Calculated properties

compound	symmetry	case	functional	remark	result
CsCl-type HgCa	No. 221	-	GGA-PBEsol	-	bulk modulus B0 42 GPa
ordered Bi₂S₀.₅Se₂.₅	-	2D sheet	GGA-PBEsol	-	E_f -0.35 eV/atom
Ga₃N₂P	No. 186	-	GGA-PBEsol	-	DOS near EF (about ±0.4 eV) 0.067 states/eV per atom
δ3-molybdenum mononitride	-	ε = -3% along [0001], all other strain components zero	r²SCAN	-	mean nearest-neighbor separation 2.120 Å; distance from molybdenum to the closest atom in its first coordination shell 2.109 Å; longest Mo bond length in the first coordination shell 2.181 Å
ScBiPbTe₄	No. 119	-	PET-MAD-S 1.6 (machine-learned potential)	-	average volume per atom 34.9 A^3/atom
TaCrN2	P-6m2	-	GGA-PBEsol	not the ground state	DOS near EF (about ±0.2 eV) 0.607 states/eV per atom; mean Fermi velocity ⟨vF⟩ 1.921 10⁵ m/s; spin polarization near the Fermi level 80.48 %; largest atomic spin magnetic moment 0.947 μ_B
ordered AlP₀.₆As₀.₄	No. 160	ε = +2% along [0001], all other strain components zero	HSEsol	-	theoretical energy band gap 1.84 eV
Zr₂GeSiS₂	No. 115	-	GGA-PBEsol	without LO-TO splitting	maximum zone-center phonon frequency (no LO-TO splitting) 325 cm-1
Y₃LaO₆	No. 146	biaxial ε∥ = -1.2%, (0001) plane	GGA-PBE	-	hole conductivity effective mass (directional harmonic mean) 1.732 m0
Mg5Ge3O8	Cm	at 1 GPa	HSE06@PBE	-	theoretical minimum direct band gap 2.718 eV
Na₆S₂HCl	No. 5	-	PET-OMat-S (machine-learned potential)	-	average volume per atom 26.2 A^3/atom
HfCe₃O₈	No. 123	-	PET-OMat-S (machine-learned potential)	-	average volume per atom 12.9 A^3/atom
Ru₃CoSi₈	No. 221	-	PET-OMat-S (machine-learned potential)	-	E_f -0.32 eV/atom
InGaAl2N4	I-4	-	r²SCAN	-	theoretical minimum direct band gap 2.548 eV
PtNbS₄	No. 10	under 1 GPa	r2SCAN+rVV10	-	DOS near EF (about ±0.2 eV) 0.601 states/eV per atom
LiV2O4	Fd-3m	-3% uniaxial strain along [001]	DFT-LDA	-	magnetic moment per atom 0.31 Bohr magnetons per atom
AgAl	No. 166	with the lattice vectors of AlCu	GGA-PBEsol	-	ρ0λ within the basal plane 7.718 10⁻¹⁶ Ω m²; ρλ along the c-axis 11.57 10⁻¹⁶ Ω m²
ordered CuIn₀.₅Al₁.₅	No. 42	-	DFT-LDA	-	DOS near EF (about ±0.2 eV) 0.346 states/eV per atom
Al₂GaSb₃	No. 156	uniaxially strained by -2.4% along [0001]	GGA-PBE	-	mean transverse strain ε_trans 0.492 %
WZrC₂	No. 187	biaxial ε∥ = -2%, (0001) plane	revPBE	-	DOS near EF (about ±0.2 eV) 0.657 states/eV per atom; mean Fermi velocity ⟨vF⟩ 3.143 10⁵ m/s; E_strained − E_unstrained 18.18 meV per atom; ⟨σ∥⟩ (tension positive) -12.25 GPa
Bi₂Sb₂Se₃STe₂	No. 8	-	DFT-LDA	doubtful	hole conductivity effective mass (directional harmonic mean) 0.125 m0
AlGaB₂N₄	No. 38	-	r²SCAN	-	E_f -0.92 eV/atom
Ga₂InPAs₂	No. 119	-	MACE-MPA-0 (machine-learned potential)	without LO-TO splitting	maximum zone-center phonon frequency (no LO-TO splitting) 319 cm-1
InAlSc₂N₄	No. 8	-	GGA-PBEsol	-	E_f -1.22 eV/atom